* C4Cl3CoO4Si [R3], at 4.5 GPa: HSE06+D3 (remark: doubtful) harmonic mean of the directional hole effective masses 6.177 m_e
* hexagonal zinc(II) sulfide: CHGNet 0.3.0 (machine-learned potential) lowest zone-center optical phonon frequency (negative if imaginary) 81.65 cm^-1
* rhombohedral SrAl₂As₂ [R3̄m]: SevenNet-l3i5 (machine-learned potential) (remark: without LO-TO splitting) highest Γ-point phonon frequency 353 cm^-1
* monoclinic Cd₄HgTe₂Se₃ [Cm]: B1WC calculated Eg^dir 0.589 eV
* VSn4Te10 [P-3m1]: DFT-LDA N(E) within ~0.4 eV of EF 0.778 states/eV per atom, DOS spin polarization near EF 21.00 %, maximum site-projected spin moment 2.347 μ_B
* NiPb4 [P3121], on the lattice of NiSn4: DFT (PBEsol) calculated energy band gap 0.00 eV
* rhombohedral Sb₂Se₂S [R3m]: r²SCAN+rVV10 enthalpy of formation -0.27 eV per atom
* TaV3Co4Ge4 [Pm]: r2SCAN meta-GGA mass density 9.229 g/cm^3, average nearest-neighbor distance ⟨dNN⟩ 2.385 angstrom, lattice parameter a 6.095 angstrom, unit cell dimension b 3.652 angstrom, cell length c 6.952 angstrom, angle between the a and c axes of the conventional cell 90.25 degrees
* trigonal LuCu₂As₂ [P3̄m1]: DFT (PBEsol) N(E) within ~0.2 eV of EF 0.397 states/eV per atom
* monoclinic TaNbAs₂ [Cm]: r2SCAN meta-GGA average As-site bond length (4 nearest neighbors) 2.627 angstrom
* rhombohedral Sc₃InAlN₅ [R3m]: PET-MAD-S 1.6 (machine-learned potential) bulk modulus 209 GPa
* orthorhombic CaCuO₂ [Cmmm], (010) in-plane biaxial strain of +3%: MACE-MPA-0 (machine-learned potential) atomic volume 12.7 Å³/atom
* triclinic Zn₃P₂O₈ [P1̄]: DFT (PBEsol) harmonic mean of the directional hole effective masses 1.729 m_e
* hexagonal germanium(II) iodide [P6₃mc], constrained to the GeAt₂ lattice: r²SCAN+rVV10 electron effective mass 0.32 m_e
* tetragonal Ag₃BiGa₂Se₆ [I4̄]: MN15 calculated Eg^dir 2.939 eV
* rhombohedral BaNi₃ [R3̄m]: TPSS N(E) within ~0.2 eV of EF 0.902 states/eV per atom, ⟨vF⟩ 2.864 10⁵ m/s